First-principles data

Formula & System & Theory & Remark & Ionization energy averaged over both surfaces [eV] & Eea averaged over the two sides [eV] & Calculated energy band gap (counting any surface states) [eV] \\
\hline
slab model of the tetragonal HfO2 (110) surface (P42/nmc, free-standing, 2 cation layers) & lattice allowed to relax in the film plane, areas evaluated as cut, nothing adsorbed, axes of the 3.6 × 3.6 × 5.2 Å cell & one-shot HSE06 on r²SCAN+rVV10 orbitals and geometries & not checked against measurements; the film left that phase as it relaxed, and what it became depends on the search; the k-mesh can miss a band edge & 9.54 & 2.64 & 6.90 \\